Computed values

Crystal & Case & Functional & Remark & Result \\
\hline
wurtzite AlN & substitutional Ge impurity at the Al site paired with a substitutional Si impurity at the Al site, charge +1, spin 1/2, about Cs symmetry, nucleus: Al with 4 N at 1.88 to 1.90 Å, 6.21 Å from the atom with the most spin, mean of 2 alike & hybrid DFT (HSE06) & this charge is never the stable one & ²⁷Al quadrupolar coupling constant 1.87 MHz; quadrupolar asymmetry parameter η$_{Q}$ 0.14; ∫(ρ↑ − ρ↓) dV over the atom's Voronoi cell 0.002 electrons; site-projected net spin of s character (PAW sphere) 0.001 electrons \\
α-Al$_{2}$O$_{3}$ & substitutional Hf impurity at the Al site paired with a substitutional Mg impurity at the Al site, charge -1, spin 1/2, about C3 symmetry, nucleus: Al with 6 O at 1.85 to 1.98 Å, 5.07 Å from the atom with the most spin, mean of 3 alike & r2SCAN on HSE06 geometries & - & ²⁷Al quadrupolar coupling constant 2.30 MHz; ∫(ρ↑ − ρ↓) dV over the atom's Voronoi cell 0.001 electrons \\